Simulation summary

Nb4S6SeTe (No. 156)
functional: rev-vdW-DF2
remark: doubtful
density of states within about 0.4 eV of the Fermi level: 0.733 states/eV per atom

TaZrHf2O8 (No. 21)
functional: r²SCAN
remark: doubtful
density of states within about 0.4 eV of the Fermi level: 0.264 states/eV per atom

Ti2TaHfO8 (No. 47), biaxial ε∥ = -1%, (001) plane
functional: PBEsol
density of states within about 0.4 eV of the Fermi level: 0.416 states/eV per atom
spin polarisation near the Fermi level: 19.87 %
largest spin moment on one atom: 0.283 μB
energy relative to the unstrained cell: 4.445 meV/atom
mean in-plane stress, positive in tension: -6.049 GPa

Cu6B2C3O3 (No. 25)
functional: LDA
density of states within about 0.4 eV of the Fermi level: 0.302 states/eV per atom